Task: estimate the rev-vdW-DF2 result for Mo(OH)* on Mo(321) (remark: this method missed its lab check; some starts fell apart, so it may be short-lived).
Answer: formation energy (against Mo(s), H2O(g) and H2(g)) -1.07 eV

Q: What does r²SCAN+rVV10//rev-vdW-DF2 give for Ru(EtCp) adsorbed on Ru(10-15) (remark: the same calculation in rev-vdW-DF2 missed its lab check)?
A: The formation energy (against Ru(s), CH4(g) and H2(g)) is 4.83 eV.

Task: estimate the r²SCAN result for an N vacancy near the interface of SiO2 on Si3N4 (4.6 Å into the amorphous Si3N4 from interface 1, at a site bonded to 3 Si, Fermi level at the VBM of amorphous Si3N4, against N2 molecules) (remark: one site in one model; not converged with the cell's size; not checked against measurements).
Answer: formation energy (charge +1) 1.69 eV and formation energy (charge -3) 12.84 eV

Task: estimate the optB88-vdW//rev-vdW-DF2 result for CH3C(C)NCHC adsorbed on Ni(111) (remark: the same calculation in rev-vdW-DF2 missed its lab check).
Answer: formation energy (against CH4(g), NH3(g) and H2(g)) 5.77 eV

Task: estimate the HSE06 result for self-trapped holes (a peroxide at charge +2) in amorphous Ga2O3 (on atoms within a few Å of an O site at the top of the valence band, originally bonded to Ga at 1.81 Å, Ga at 1.90 Å, Ga at 1.94 Å, Fermi level at the conduction band minimum, against the perfect film) (remark: a learned potential made the glass; not checked against measurements, and a related check on crystals missed; a single hole may be bound too weakly; one site in one model; includes a lasting rearrangement of the glass).
Answer: formation energy (charge +1) 2.82 eV

Task: estimate the HSE06 (relaxed in HSE06) result for an interstitial O2 molecule in amorphous In-Ga oxide (In:Ga = 3:1) (at a site beside a void where it rests at charge 0 as a triplet O2 molecule, with O bonded to In at 2.64 Å, and O bonded to In at 2.51 Å, In at 2.51 Å, Fermi level at the conduction band minimum, against O2 gas) (remark: a learned potential made the glass; not checked against measurements, and a related check on crystals missed; without dispersion; one site in one model; includes a lasting rearrangement of the glass).
Answer: formation energy (charge -1) 0.31 eV

Q: What does HSE06 (relaxed in HSE06) give for Cl on O's site in amorphous In-Ga-Zn oxide (In:Ga:Zn = 3:2:1) (at an O site originally bonded to Ga at 1.88 Å, Zn at 1.98 Å, In at 2.36 Å, In at 2.58 Å, Fermi level at the conduction band minimum, against ½Cl2 and ½O2) (remark: a learned potential made the glass; not checked against measurements; one site in one model; includes a lasting rearrangement of the glass)?
A: The formation energy (charge -1) is 2.82 eV.

Q: What does rev-vdW-DF2 give for CH2CH(O)CH2NC adsorption on Ni-terminated δ-Ni2Si(100), axes ordered b < a < c (remark: this method missed its lab check)?
A: The formation energy (against CH4(g), NH3(g), H2O(g) and H2(g)) is 4.70 eV.

Q: What does HSE06 give for interstitial molecular O2 in amorphous InGaZnO4 (void-adjacent site where it sits as triplet O2 in charge state 0, neither O bonded to a metal, EF at the CBM, relative to O2 gas) (remark: a learned potential made the glass; not checked against measurements, and a related check on crystals missed; without dispersion; one site in one model; includes a lasting rearrangement of the glass)?
A: The formation energy (charge 0) is 1.22 eV.

Q: What does rev-vdW-DF2 give for SiClCH3 on the mixed silicon/titanium-terminated Ti5Si3 (0001) surface (remark: this method missed its lab check; the program warned about an electronic state; some starts fell apart, so it may be short-lived)?
A: The formation energy (against CH4(g), SiH4(g), HCl(g) and H2(g)) is -2.37 eV.

Task: estimate the RPBE//rev-vdW-DF2 result for CH3CH adsorbed on Al-terminated RuAl(100) (remark: the same calculation in rev-vdW-DF2 missed its lab check).
Answer: formation energy (against CH4(g) and H2(g)) 2.28 eV

Q: What does rev-vdW-DF2 give for Ni(PF3) on the mixed aluminum/nickel-terminated NiAl (110) surface (remark: this method missed its lab check)?
A: The formation energy (against Ni(s), HF(g), PH3(g) and H2(g)) is -1.84 eV.

Q: What does r²SCAN give for fluorine interstitial (F_i) in amorphous In-Zn oxide with In:Zn = 1:2 (at a site where it rests at charge -1 as a fluoride ion, with F bonded to Zn at 2.19 Å, In at 2.29 Å, Zn at 2.37 Å, In at 2.50 Å, In at 2.56 Å, Fermi level at the conduction band minimum, against ½F2) (remark: a learned potential made the glass; not checked against measurements; one site in one model)?
A: The formation energy (charge -1) is -2.97 eV.

Task: estimate the r²SCAN+rVV10//rev-vdW-DF2 result for surface-bound SiI2CH2CHCH2 on silicon-terminated CoSi2(111) (remark: the same calculation in rev-vdW-DF2 missed its lab check).
Answer: formation energy (against CH4(g), SiH4(g), HI(g) and H2(g)) -0.37 eV

Task: estimate the r²SCAN result for one N atom replacing one O atom in amorphous In-Ga-Zn oxide (In:Ga:Zn atomic ratio 2:1:1) (for EF at the conduction band minimum and ½N2 and ½O2 reservoirs, at the oxygen site formerly bound to zinc at 1.99 and 2.02 Å and indium at 2.15 and 2.17 Å) (remark: a learned potential made the glass; not checked against measurements, and a related check on crystals missed; one site in one model).
Answer: formation energy (charge -1) 4.21 eV

Q: What does DD-PBE0 give for interstitial O in amorphous In-Ga-Zn-O with an In:Ga:Zn atomic ratio of 10:1:1 (Fermi energy at the conduction band edge, ½O2 reference, site relaxing to an O–O peroxide dimer in the 0 charge state, with Zn at 2.00 Å and In at 2.14 Å on one end, two In at 2.17 and 2.41 Å on the other) (remark: a learned potential made the glass; not checked against measurements, and a related check on crystals missed; a single hole may be bound too weakly; one site in one model; a lower form of another sort isn't counted)?
A: The formation energy (charge -1) is 0.20 eV.

Task: estimate the r²SCAN+rVV10//rev-vdW-DF2 result for Ti(CH3NCH2)(N(CH3)2)2Cp adsorbed on N/Ti-terminated TiN(100) (remark: the same calculation in rev-vdW-DF2 missed its lab check).
Answer: formation energy (against Ti(s), CH4(g), NH3(g) and H2(g)) 8.72 eV

Q: What does HSE06 give for interstitial H near the interface of orthorhombic Hf0.5Zr0.5O2(100) on amorphous SiO2 (4.1 Å into the orthorhombic Hf0.5Zr0.5O2 from interface 2, bonded to 1 O at charge +1, bonded to 1 Hf + 2 Zr at charge -1, Fermi level at the VBM of orthorhombic Hf0.5Zr0.5O2, against H2 molecules) (remark: one site in one model; not checked against measurements)?
A: The formation energy (charge -1) is 5.13 eV.

Task: estimate the r²SCAN+rVV10//rev-vdW-DF2 result for CH3CC adsorbed on N-terminated ε-TaN(10-11) (remark: the same calculation in rev-vdW-DF2 missed its lab check).
Answer: formation energy (against CH4(g) and H2(g)) 2.50 eV

Q: What does HISS give for F on O's site in amorphous In-Ga-Zn oxide (In:Ga:Zn = 5:1:3) (at an O site originally bonded to Zn at 1.99 Å, In at 2.05 Å, In at 2.09 Å, Fermi level at the conduction band minimum, against ½F2 and ½O2) (remark: a learned potential made the glass; not checked against measurements; one site in one model)?
A: The formation energy (charge +1) is -1.27 eV.

Q: What does rev-vdW-DF2 give for adsorbed CHC on Si–Ti-terminated C54-TiSi2(131) (lattice constants ordered a < b < c) (remark: this method missed its lab check)?
A: The formation energy (against CH4(g) and H2(g)) is 2.43 eV.

Q: What does r²SCAN give for substitutional F on the O site in amorphous In-Ga-O (In:Ga = 2:1) (O site originally coordinated by Ga (1.81 Å) and two In (2.14, 2.28 Å), EF at the CBM, referenced to ½F2 and ½O2) (remark: a learned potential made the glass; not checked against measurements; one site in one model; in a larger cell the conduction band may take its electrons)?
A: The formation energy (charge -1) is 1.95 eV.

Task: estimate the RPBE//rev-vdW-DF2 result for CFO* on Ir(211) (remark: the same calculation in rev-vdW-DF2 missed its lab check).
Answer: formation energy (against H2O(g), CH4(g), HF(g) and H2(g)) 1.57 eV

Q: What does DD-PBE0 give for an interstitial O2 molecule in amorphous Ga-Zn oxide (Ga:Zn = 1:5) (at a site beside a void where it rests at charge 0 as a triplet O2 molecule, with O bonded to Zn at 2.29 Å, and O bonded to Zn at 2.44 Å, Fermi level at the conduction band minimum, against O2 gas) (remark: a learned potential made the glass; not checked against measurements, and a related check on crystals missed; without dispersion; one site in one model)?
A: The formation energy (charge 0) is 1.32 eV and the formation energy (charge -1) is 0.01 eV.